DFT results

[DFT-PBEsol] PtCoGeSi [Pm, #6], -1.5% biaxial strain in the (100) plane: length of lattice vector a = 5.404 angstrom, cell length b = 3.378 angstrom, lattice parameter c = 5.920 angstrom, theoretical density = 10.90 g/cm^3, average nearest-neighbor distance ⟨dNN⟩ = 2.320 angstrom, smallest first-neighbour distance of silicon = 2.267 angstrom
[DFT-PBE] YLuAl2O6 [P-3m1, #164]: length of lattice vector a = 3.430 angstrom, lattice parameter c = 11.48 angstrom, theoretical density = 5.873 g/cm^3, average nearest-neighbor distance ⟨dNN⟩ = 1.941 angstrom